| Formula | Symmetry | Method | DFT-RPBE adsorption energy E$_{ads}$ of N [eV] |
|---|---|---|---|
| orthorhombic Mn-Cu-Al compound Mn$_{3}$CuAl$_{4}$(112) surface | Pmmm | RPBE | -0.49 |
| tetragonal Y$_{4}$GeSe$_{3}$(100) surface | I4/mmm | RPBE | -0.05 |
| orthorhombic erbium cobalt carbide ErCoC$_{2}$(100) surface | Amm2 | RPBE | 0.07 |
| triclinic cobalt palladium silicide CoPd$_{7}$Si$_{8}$(1$\bar{1}$1) surface | P$\bar{1}$ | RPBE | -0.26 |